formula	system	method	remark	ionic dipole moment per unit volume from formal charges [μC/cm2]
anatase TiO2 with 1 Y for Ti and 1 interstitial Li in 16 formula units	lowest arrangement found, stress-free, space group P1, the ideal anatase cell's axes a ≤ b	LDA	not checked against measurements; the cell is polar, so this may be a frozen ferroelectric's response; includes local shifts around the defects	2.0